Computed values

DFT-r2SCAN predicts that TlLu(CO3)2 (space group C2/c) has a Tl 6s PDOS per atom integrated over occupied states of 1.9, an occupied Tl 6s band centre relative to the VBM of -2.27 eV, a Tl 6p PDOS per atom integrated over occupied states of 0.5, an occupied Tl 6p band centre relative to the VBM of -3.28 eV, a Lu 5d PDOS per atom integrated over occupied states of 1.2 and an occupied Lu 5d band centre relative to the VBM of -4.36 eV.
r2SCAN + SOC gives C14H14F3NO2 (space group P-1) a hole-band spin splitting of 0.00 meV, a valence-band spin-splitting constant of 0.00 eV Å, a spin splitting ΔCB of 0.00 meV and a SOC-induced spin-splitting parameter α (conduction band) of 0.00 eV Å.
r2SCAN+U+rVV10 gives RbCrCl3 (space group P-1) a T_MFA of 163 K, a paramagnetic Curie temperature θp of -171 K, a spin wave (SW) bandwidth WSW of 21 meV and a highest magnon speed of 9.7 km s⁻¹.
DFT-r2SCAN gives Mg14AlSi (space group Amm2) an imaginary dielectric function ε2 (interband only) at 0.5 eV of 210, an imaginary dielectric function ε2 (interband only) at 0.75 eV of 131, an imaginary dielectric function ε2 (interband only) at 1 eV of 82, an imaginary dielectric function ε2 (interband only) at 1.25 eV of 46, an imaginary dielectric function ε2 (interband only) at 1.5 eV of 28 and an imaginary dielectric function ε2 (interband only) at 2 eV of 14.